Simulation summary

Calculations on a surface Al atom (bonded to 5 O; 1.4 Å below the adsorbate-free surface's top heavy atom) beside the adsorbed product of the step O-H* + WCl5 → O-WCl4* + HCl on hydroxylated α-Al2O3(0001) surface with 15.3 bridging OH groups per nm² (surface coverage 0.73 nm⁻²) with r2SCAN on r2SCAN+rVV10 geometries (remark: the product may have lower forms) yield a ground-state QTAIM charge of Al of 2.50 e and an atoms-in-molecules (AIM) charge on Al with the core vacancy present and its charge counted of 2.97 e.

Calculations on an added Al atom (bonded to 5 O at 1.78 to 1.97 Å; 2.4 Å into the monoclinic ZrO2(010) from the electrode's outer plane) at Al on N's site (2.4 Å into the monoclinic ZrO2(010) from the electrode's outer plane) in a stack of TiN(001)/ZrO2(010)/TiN(001) heterostructure with ZrO2 in the monoclinic phase with r2SCAN (remark: one small model of the interface; the stack has a lower, rebuilt form; includes a wider rearrangement of the stack; atoms move off their sites; the stack's own moments are left out) yield a ground-state QTAIM charge of Al of 2.53 e and a screening charge (electrons gained) on the core-hole atom in bands within roughly 1 eV of E_F of 0.08.

Calculations on a nearest-neighbor F_O–V_Al pair in rhombohedral perovskite LaAlO3 (charge -2, atom: Al with 5 O at 1.83 to 1.90 Å and 1 F at 1.87 Å, 1.9 Å from the defect) with r2SCAN yield an Al Bader charge q (ground state) of 2.51 e and a change in Al Bader charge relative to the perfect crystal of -0.01 e.

With r2SCAN on r2SCAN+rVV10 geometries, we obtain for a surface Al atom (bonded to F and 3 N; 1.7 Å below the adsorbate-free surface's top heavy atom) beside intact adsorbed EtSH on AlN(0001) surface with three F atoms per four surface Al atoms (surface coverage 1.00 nm⁻²) (remark: the slab has an unscreened polarization field; a bond of the surface opens) a ground-state QTAIM charge of Al of 2.43 e and an atoms-in-molecules (AIM) charge on Al with the core vacancy present and its charge counted of 2.78 e.